First-principles data

With HISS, we obtain for a Pb3SSeTe(100) slab in C2/m, monoclinic (13.0 Å thick) an ionization energy of 4.8 eV.
Calculations on CdHg2Zn2Se5 in Imm2 with HSE06 hybrid DFT yield a cell parameter a of 4.211 angstrom, a unit-cell edge length b of 4.213 angstrom, a c lattice constant of 30.14 angstrom, a density ρ of 6.457 g/cm³, an average nearest-neighbor distance ⟨dNN⟩ of 2.574 angstrom and a smallest interatomic separation of 2.494 angstrom.
Calculations on a neutral Pd antisite on the Si site in SrMgPdSi2 in I-4m2, tetragonal (25 atoms/cell) with WC yield a density of states N(E) averaged over approximately EF ± 0.4 eV of 0.394 states/eV per atom.
Calculations on Ag substituting for Pb (site 2 of 3) in Pb3TiO5 in P21 (16.7% Ag) with DD-r²SCANH yield a calculated energy of the lowest unoccupied state relative to the highest occupied state of 0.000 eV.
Calculations on GdSnO in P4/nmm, tetragonal with PBEsol+D3(BJ)+U+SOC yield a largest local spin magnetic moment μ_spin of 6.823 μB and a maximum absolute local orbital moment of 0.008 μB.
Calculations on In2Se in P63/mmc with r²SCAN+SOC yield an E_form of -0.4 eV/atom.
Calculations on a cubic CaAuBi(110) slab (19.4 Å thick) with HSE12s (remark: doubtful: it includes the strain energy of another functional's geometry) yield an E_surf of 0.7 J m⁻².
With HSE06 hybrid DFT, we obtain for a PtGeS(100) slab in Pca21, orthorhombic (5.9 Å thick) an ionization energy of 6.1 eV.
With HSE06@PBE, we obtain for GeSiO4 in Cm, monoclinic a calculated widest DOS gap near the Fermi level EF of 6.437 eV and a calculated energy of the lowest unoccupied state relative to the highest occupied state of 6.437 eV.
With r2SCAN meta-GGA, we obtain for a Hf2NbCN2(110) slab in I4mm, tetragonal (11.2 Å thick) an electron work function of 2.7 eV.
Calculations on a BaTeI(010) slab in Immm, orthorhombic (13.0 Å thick) with HSE06 hybrid DFT yield a CBM depth below vacuum of 3.1 eV.
Calculations on a neutral H interstitial in Zr2O in P-31m (27-atom cell, Zr-rich) with HSE06 hybrid DFT (remark: doubtful: it includes the strain energy of another functional's geometry) yield a formation enthalpy of -0.7 eV.
Calculations on the (0001) surface of Pt2AuAg3 in P-3m1 (21.2 Å film) with GAM (remark: doubtful: it includes the strain energy of another functional's geometry) yield an E_surf of 0.6 J m⁻².
With r2SCAN meta-GGA, we obtain for I replacing Te (next to 6 Pb) in Pb3SnSe2Te2 in R3m, rhombohedral (substituted fraction x = 1/8) a cell parameter a of 4.484 angstrom, a c lattice constant of 43.77 angstrom, an avg. dopant–NN distance (6 neighbors) of 3.382 angstrom and a lattice volume change on a per-atom basis of 0.910 %.
With SevenNet-l3i5 (machine-learned potential), we obtain for Zr4Zn3Al in P4/mmm, tetragonal a cell volume per atom of 19 Å3/atom.
Calculations on Ca2LaInS4 in P2/m with DFT (PBEsol) yield a bulk modulus B of 52 GPa.
With r2SCAN meta-GGA, we obtain for As replacing S (site 2 of 2) in Pb4S3Te in Cmmm, orthorhombic (substituted fraction x = 1/12) (remark: doubtful) a total spin moment ms of the cell of 0.273 μB and a largest local spin magnetic moment μ_spin of 0.046 μB.
Calculations on a neutral Ti vacancy (15-fold site) in Ti10ZnSb5 in C2 (32-atom cell, from the pure elements) with DFT-LDA (remark: doubtful: it includes the strain energy of another functional's geometry) yield a formation enthalpy of 1.9 eV.
Calculations on a NbNi8(100) slab in I4/mmm, tetragonal (15.0 Å thick) with DFT (PBEsol) yield an electron work function of 4.9 eV.
Calculations on Ag replacing Cd (site 2 of 2) in CdZn2S3 in Cm, monoclinic (substituted fraction x = 1/6) with r2SCAN meta-GGA yield a substitution energy E_sub of 2.2 eV.
Calculations on Cd substituting for Ca (14-fold site) in Ca5MgGa2 in Fmmm (1 in 20) with DFT-LDA yield a density of states N(E) averaged over approximately EF ± 0.4 eV of 0.875 states/eV per atom.
Calculations on a Ba2BiNbO6(010) slab in C2/m, monoclinic (9.0 Å thick) with HSE06 hybrid DFT yield an average nearest-neighbor distance ⟨dNN⟩ of 2.135 angstrom, a film thickness (nucleus to nucleus) of 8.437 angstrom and a smallest interatomic separation of 1.838 angstrom.
Calculations on Cs3K2NaP3H3 in R3, rhombohedral with r²SCANh (remark: doubtful: it includes the strain energy of another functional's geometry) yield a mixing energy relative to CsNaPH and CsKPH in the P3m1 structure of -0.837 meV/atom.
Calculations on a Ti3Cu2Al4(001) slab in C2/m, monoclinic (6.8 Å thick) with r2SCAN meta-GGA yield a density of states N(E) averaged over approximately EF ± 0.2 eV of 0.723 states/eV per atom.
Calculations on a neutral Pd antisite on the Hf site in HfPdNiAl in P-3m1, trigonal (32 atoms/cell) with r²SCAN+SOC yield a density of states N(E) averaged over approximately EF ± 0.4 eV of 0.511 states/eV per atom.
With DFT-LDA, we obtain for an IrIn2(110) slab in Fm-3m, cubic (8.9 Å thick) (remark: doubtful: it includes the strain energy of another functional's geometry) an E_surf of 1.2 J m⁻².
Calculations on Se replacing Te in CdI2-type titanium ditelluride (substituted fraction x = 1/18) with r²SCAN+D3(BJ) yield a cell parameter a of 3.764 angstrom, a c lattice constant of 6.549 angstrom, an avg. dopant–NN distance (3 neighbors) of 2.547 angstrom and a lattice volume change on a per-atom basis of -0.798 %.
Calculations on Ag2CuAl2 in R-3m, rhombohedral with r²SCAN+rVV10 yield a calculated band-gap energy of 0.0 eV.
With LAK, we obtain for the (010) surface of MgPb2Sn2Se5 in Imm2 (12.0 Å film) an ionization energy of 4.3 eV.
With DFT (PBEsol), we obtain for a HfGeTe(100) slab in P4/nmm, tetragonal (7.7 Å thick) an E_surf of 1.3 J m⁻².
With r2SCAN meta-GGA, we obtain for the neutral Na vacancy (site 1 of 2) in RbK3Na2As2 in P3m1, trigonal (32 atoms/cell) a total spin moment ms of the cell of 1 μB and a largest local spin magnetic moment μ_spin of 0.236 μB.
Calculations on a sheet of YPSe4 in P-1 (2 layers) with PET-MAD-S 1.6+D3(BJ) (machine-learned potential) yield a cleaving energy of 0.3 J m⁻².